* 7.5 HCl nm⁻² on initially bare hexagonal La2O3(0001), A = 1.20 nm² per surface cell: r²SCAN+rVV10 (remark: a rebuilt layer, which a real surface needn't reach) Ev of the slab's upper half relative to E_vac -6.78 eV, conduction band minimum of the slab's upper half relative to vacuum -2.18 eV
* Ge(100)-(2×1):H (one H per dimer atom) with 1.6 O per nm² adsorbed, A = 1.28 nm² per surface cell: HSE06//r²SCAN+rVV10 (remark: a rebuilt layer, which a real surface needn't reach; r2SCAN+rVV10 missed its lab check on level shifts) Ev of the slab's upper half relative to E_vac -5.14 eV, conduction band minimum of the slab's upper half relative to vacuum -3.27 eV
* clean (10-10) surface of GaN following HBr adsorption to a coverage of 9.1 molecules/nm², A = 0.99 nm² per surface cell: r²SCAN+rVV10 (remark: a rebuilt layer, which a real surface needn't reach) Ev of the slab's upper half relative to E_vac -7.08 eV, conduction band minimum of the slab's upper half relative to vacuum -4.31 eV
* initially bare InP(110), after adsorbing 8.2 O per nm², 1.47 nm² cell: HSE06//r²SCAN+rVV10 (remark: a rebuilt layer, which a real surface needn't reach; r2SCAN+rVV10 missed its lab check on level shifts) Ev of the slab's upper half relative to E_vac -5.71 eV, conduction band minimum of the slab's upper half relative to vacuum -3.82 eV
* restructured a-Si3N4 bearing F and NH, with 0.9 HF nm⁻² adsorbed, A = 1.16 nm² per surface cell: r²SCAN+rVV10 (remark: a rebuilt layer, which a real surface needn't reach; one patch of a glass that a learned potential made) Ev of the slab's upper half relative to E_vac -6.49 eV, conduction band minimum of the slab's upper half relative to vacuum -2.07 eV
* initially bare m-WO3(001) after substitution of 3.7 O/nm² by 2 Cl per O removed, A = 1.08 nm² per surface cell: r²SCAN+rVV10 Ev of the slab's upper half relative to E_vac -8.10 eV, conduction band minimum of the slab's upper half relative to vacuum -6.53 eV